Computed values

formula & case & functional & remark & result \\
\hline
amorphous InGaZnO$_4$ with a low mass density of 5.24 g cm⁻³ & Ga atom (bonded to 4 O; 3.97 Å from the defect) at interstitial H (charge -1; as a hydroxyl; nearest metals Zn at 2.5 Å, In at 2.5 Å, In at 2.6 Å, Zn at 2.6 Å and In at 3.6 Å) & HSE06 on r2SCAN geometries & such values missed their lab check; a learned potential made the glass; metals trap two of the electrons, and in HSE06 such forms are almost never as stable as charge +1; includes a lasting rearrangement of the glass & quadrupole interaction constant C_Q of the ⁷¹Ga nucleus -14.3 MHz \\
amorphous In-Ga-Zn-O (In:Ga:Zn = 2:1:1) & Ga atom (bonded to 5 O; to 4 O without the defect; 3.51 Å from the defect) at an O vacancy (charge 0; the missing O was bonded to 1 Ga and 2 Zn; nearest metals Ga at 1.6 Å, Zn at 1.6 Å, Zn at 2.8 Å, Zn at 3.0 Å and Zn at 3.3 Å) & r2SCAN & such values missed their lab check; a learned potential made the glass; the sign means little, as η is near 1 & quadrupole interaction constant C_Q of the ⁷¹Ga nucleus 12.4 MHz; electric field gradient asymmetry parameter 0.97 \\
amorphous In-Ga-Zn-O (In:Ga:Zn = 1:3:2) & Ga atom (bonded to 3 O; to 4 O without the defect; 2.42 Å from the defect) at an O vacancy holding one H (charge +1; as H on metal; the missing O was bonded to 2 Ga and 1 Zn; nearest metals Ga at 1.9 Å, Zn at 1.9 Å, Ga at 2.4 Å, Ga at 3.7 Å and Zn at 3.9 Å) & LAK on r2SCAN geometries & such values missed their lab check; a learned potential made the glass & quadrupole interaction constant C_Q of the ⁷¹Ga nucleus 60.1 MHz \\
amorphous In-Ga-Zn-O (In:Ga:Zn = 1:2:1) & Ga atom (bonded to 4 O; 3.01 Å from the defect) at interstitial H (charge -1; as H on metal; nearest metals Ga at 1.5 Å, Ga at 2.7 Å, In at 2.8 Å, Ga at 3.0 Å and Ga at 3.0 Å) & HSE06 on r2SCAN geometries & such values missed their lab check; a learned potential made the glass; usually not the lowest form at this charge; includes a lasting rearrangement of the glass & quadrupole interaction constant C_Q of the ⁷¹Ga nucleus -11.4 MHz \\
amorphous In-Ga-Zn-O (In:Ga:Zn = 4:2:3) & Ga atom (bonded to 4 O at 1.80 to 1.89 Å) (the higher in coupling of 2 such), quenched structure 2, no defects & r2SCAN with semicore states & such values missed their lab check; a learned potential made the glass & quadrupole interaction constant C_Q of the ⁷¹Ga nucleus 17.9 MHz \\
amorphous Ga2O3 & Ga atom (bonded to 5 O at 1.86 to 2.10 Å), defect-free, quenched sample 4 & HSE06 on r2SCAN geometries & such values missed their lab check; a learned potential made the glass & quadrupole interaction constant C_Q of the ⁷¹Ga nucleus -21.5 MHz \\
amorphous In-Ga-Zn-O (In:Ga:Zn = 1:1:2) & Ga atom (bonded to 4 O; 3.93 Å from the defect) at an O vacancy holding one H (charge -1; as H on metal; the missing O was bonded to 1 In and 2 Zn; nearest metals Zn at 1.9 Å, Zn at 2.3 Å, Zn at 2.9 Å, In at 2.9 Å and Zn at 3.3 Å) & LAK on r2SCAN geometries & such values missed their lab check; a learned potential made the glass; it may ionize in a larger cell; metals trap two of the electrons, and in HSE06 such forms are almost never as stable as charge +1; includes a lasting rearrangement of the glass & quadrupole interaction constant C_Q of the ⁷¹Ga nucleus 17.7 MHz \\
amorphous indium-gallium oxide (1:5 In:Ga) & Ga atom (with a share of the trapped electrons; neighbours O at 1.88, 1.97 and 2.02 Å; H at 1.71 Å; nearest metal In at 2.59 Å; 1.71 Å from the defect) at an O vacancy holding one H (charge -1; as H on metal; the missing O was bonded to 3 Ga; nearest metals Ga at 1.8 Å, Ga at 1.9 Å, Ga at 2.2 Å, Ga at 3.3 Å and Ga at 3.9 Å) & r2SCAN & such values missed their lab check; a learned potential made the glass; metals trap two of the electrons, and in HSE06 such forms are almost never as stable as charge +1 & quadrupole interaction constant C_Q of the ⁷¹Ga nucleus 15.9 MHz; electric field gradient asymmetry parameter 0.65 \\
amorphous In-Ga-Zn-O (In:Ga:Zn = 1:1:4) & Ga atom (bonded to 4 O; 3.35 Å from the defect) at an O vacancy holding one H (charge +1; as H on metal; the missing O was bonded to 4 Zn; nearest metals Zn at 1.9 Å, Zn at 2.1 Å, Zn at 2.4 Å, Zn at 2.8 Å and Zn at 2.9 Å) & LAK on r2SCAN geometries & such values missed their lab check; a learned potential made the glass & quadrupole interaction constant C_Q of the ⁷¹Ga nucleus 15.0 MHz \\
amorphous gallium-zinc oxide (1:1 Ga:Zn) & Ga atom (bonded to 5 O; 3.71 Å from the defect) at interstitial H (charge -1; as a hydroxyl; nearest metals Ga at 2.4 Å, Ga at 2.5 Å, Zn at 2.5 Å, Ga at 2.7 Å and Ga at 2.9 Å) & r2SCAN & such values missed their lab check; a learned potential made the glass; metals trap two of the electrons, and in HSE06 such forms are almost never as stable as charge +1; includes a lasting rearrangement of the glass & quadrupole interaction constant C_Q of the ⁷¹Ga nucleus 15.3 MHz; electric field gradient asymmetry parameter 0.64 \\
amorphous In-Ga-Zn-O (In:Ga:Zn = 3:1:2) & Ga atom (bonded to 4 O; 2.37 Å from the defect) at interstitial H (charge -1; as H on metal; nearest metals Zn at 1.7 Å, In at 1.9 Å, Ga at 2.4 Å, Zn at 3.2 Å and In at 3.3 Å) & r2SCAN & such values missed their lab check; a learned potential made the glass; usually not the lowest form at this charge & quadrupole interaction constant C_Q of the ⁷¹Ga nucleus -17.0 MHz; electric field gradient asymmetry parameter 0.34 \\
amorphous indium-gallium oxide (1:1 In:Ga) & Ga atom (bonded to 5 O; 2.91 Å from the defect) at interstitial H (charge -1; as a hydroxyl; nearest metals In at 2.7 Å, In at 2.7 Å, Ga at 2.9 Å, In at 3.0 Å and In at 3.0 Å) & r2SCAN & such values missed their lab check; a learned potential made the glass; metals trap two of the electrons, and in HSE06 such forms are almost never as stable as charge +1 & quadrupole interaction constant C_Q of the ⁷¹Ga nucleus 20.0 MHz; electric field gradient asymmetry parameter 0.45 \\